Calculated properties

According to v2-sregTM, Co7Mo6 (R-3m, #166) (+2.4% strain applied along the [0001] axis) has a net magnetic moment μ of 0.3 μB per atom.